With r²SCAN+rVV10, we obtain for La4Bi2Te in No. 122 a net magnetic moment μ of 0.0 μ_B/atom.